amorphous Ga-Zn-O with Ga:Zn = 2:1, O atom (bonded to 2 Ga and 1 Zn; 3.89 Å from the defect) at an O vacancy with one H 3.6 Å away (charge -1; as H on metal; the missing O was bonded to 2 Ga and 1 Zn; the metals nearest to the vacant site are Ga at 1.5 Å, Ga at 1.6 Å, Zn at 2.1 Å, Ga at 3.2 Å and Ga at 3.2 Å)
functional: LAK on r2SCAN geometries
remark: such values missed their lab check; a learned potential made the glass; metals trap two of the electrons; includes a lasting rearrangement of the glass
oxygen-17 quadrupolar coupling C_Q: 5.71 MHz

amorphous In-Zn oxide (In:Zn = 1:2), O atom (bonded to 1 In and 3 Zn; 3.19 Å from the defect) at an O vacancy holding one H (charge -1; as H on metal; the missing O was bonded to 2 In and 2 Zn; nearest metals Zn at 1.9 Å, In at 2.1 Å, In at 2.3 Å, Zn at 2.7 Å and Zn at 3.2 Å)
functional: DFT (r2SCAN)
remark: such values missed their lab check; a learned potential made the glass; it may ionize in a larger cell; metals trap two of the electrons, and in HSE06 such forms are almost never as stable as charge +1
oxygen-17 quadrupolar coupling C_Q: 1.91 MHz
η (EFG): 0.72

amorphous Ga-Zn-O with Ga:Zn = 1:2, O atom (bonded to 5 Zn at 1.96 to 2.26 Å), defect-free, quenched sample 5
functional: r2SCAN with semicore states
remark: such values missed their lab check; a learned potential made the glass
oxygen-17 quadrupolar coupling C_Q: -1.46 MHz

amorphous oxide with a metal composition of In:Ga:Zn = 1:4:1, O atom (bonded to 3 Ga; to 3 Ga and 1 Zn without the defect; 3.55 Å from the defect) at an O vacancy holding one H (charge +1; as H on metal; the missing O was bonded to 1 In, 1 Ga and 2 Zn; nearest metals Zn at 1.9 Å, Zn at 1.9 Å, In at 2.2 Å, Ga at 2.5 Å and Ga at 3.6 Å)
functional: LAK on r2SCAN geometries
remark: such values missed their lab check; a learned potential made the glass
oxygen-17 quadrupolar coupling C_Q: 4.92 MHz

amorphous oxide with a metal composition of In:Ga:Zn = 2:3:1, O atom (bonded to 2 In, 1 Ga and 1 Zn at 1.92 to 2.36 Å), defect-free, quenched sample 6
functional: LAK on r2SCAN geometries
remark: such values missed their lab check; a learned potential made the glass; the sign means little, as η is near 1
oxygen-17 quadrupolar coupling C_Q: 1.33 MHz

amorphous oxide with a metal composition of In:Ga:Zn = 1:2:1, O atom (bonded to 1 In and 2 Ga; 3.16 Å from the defect) at interstitial H (charge +1; as a hydroxyl; nearest metals Ga at 2.4 Å, Ga at 2.8 Å, Ga at 2.8 Å, Zn at 2.8 Å and Ga at 2.9 Å)
functional: DFT (r2SCAN)
remark: such values missed their lab check; a learned potential made the glass; includes a lasting rearrangement of the glass
oxygen-17 quadrupolar coupling C_Q: 5.79 MHz
η (EFG): 0.35

amorphous oxide with a metal composition of In:Ga:Zn = 3:1:1, O atom (bonded to 1 In, 1 Ga and 1 Zn; 2.92 Å from the defect) at an O vacancy with one H 3.9 Å away (charge +1; as H on metal; the missing O was bonded to 1 In and 3 Zn; the metals nearest to the vacant site are Zn at 2.0 Å, Zn at 2.1 Å, Zn at 2.4 Å, In at 2.5 Å and In at 3.0 Å)
functional: HSE06 on r2SCAN geometries
remark: such values missed their lab check; a learned potential made the glass
oxygen-17 quadrupolar coupling C_Q: 4.88 MHz

amorphous In-Ga oxide (In:Ga = 2:1), O atom (bonded to 2 In and 2 Ga at 1.91 to 2.33 Å), defect-free, quenched sample 8
functional: LAK on r2SCAN geometries
remark: such values missed their lab check; a learned potential made the glass
oxygen-17 quadrupolar coupling C_Q: 1.48 MHz

amorphous oxide with a metal composition of In:Ga:Zn = 5:1:3, O atom (bonded to 2 In and 2 Zn; 2.98 Å from the defect) at an O vacancy (charge 0; the missing O was bonded to 3 In and 1 Zn; nearest metals Zn at 1.7 Å, In at 2.0 Å, In at 2.2 Å, In at 2.8 Å and Zn at 3.0 Å)
functional: DFT (r2SCAN)
remark: such values missed their lab check; a learned potential made the glass; it may ionize in a larger cell
oxygen-17 quadrupolar coupling C_Q: 4.46 MHz
η (EFG): 0.84

amorphous In-Ga-Zn oxide (In:Ga:Zn = 2:1:3), O atom (bonded to 1 In and 2 Zn; 3.08 Å from the defect) at an O vacancy with one H 3.7 Å away (charge +1; as H on metal; the missing O was bonded to 3 In and 2 Zn; the metals nearest to the vacant site are Zn at 2.2 Å, In at 2.2 Å, In at 2.3 Å, In at 2.5 Å and Zn at 2.5 Å)
functional: LAK on r2SCAN geometries
remark: such values missed their lab check; a learned potential made the glass
oxygen-17 quadrupolar coupling C_Q: 2.99 MHz

amorphous In-Ga-Zn oxide (In:Ga:Zn = 3:2:1), O atom (bonded to 3 In; 1.79 Å from the defect) at an O vacancy (charge +2; the missing O was bonded to 4 In; nearest metals In at 2.2 Å, In at 2.4 Å, In at 2.5 Å, In at 2.5 Å and In at 3.0 Å)
functional: DFT (r2SCAN)
remark: such values missed their lab check; a learned potential made the glass
oxygen-17 quadrupolar coupling C_Q: 4.52 MHz
η (EFG): 0.72

amorphous In-Zn-O with In:Zn = 5:1, O atom (bonded to 3 In and 1 Zn; 2.79 Å from the defect) at interstitial H (charge +1; as a hydroxyl; nearest metals In at 2.6 Å, In at 2.7 Å, In at 2.8 Å, In at 2.9 Å and In at 3.1 Å)
functional: DFT (r2SCAN)
remark: such values missed their lab check; a learned potential made the glass
oxygen-17 quadrupolar coupling C_Q: -2.13 MHz
η (EFG): 0.72